DFT results

r²SCAN-D4//ωB97X-D3(BJ) predicts that gaseous NiH(SH)Cl2 (remark: spin-contaminated; a species has a lower, rearranged form) has a ΔEST (triplet minus singlet) of -1.1 kJ mol⁻¹.